Calculated properties

With DFT-r2SCAN, we obtain for the (010) face of CaAs₂ (Pnma) (9.4 Å film) an ionization energy of 4.04 eV.
With DFT-r2SCAN, we obtain for the (010) face of CaMg₂S₃ (Immm) (10.8 Å film) an ionization energy of 5.45 eV.
Calculations on the (110) face of MgZrNi₂Bi₂ (I4̄2d) (10.9 Å film) with DFT-r2SCAN yield an ionization energy of 3.98 eV.
With rVV10, we obtain for an ultrathin sheet of BiSb₂GaSe₆ (Cm) (3 layers) (remark: doubtful) an ionization energy of 5.53 eV.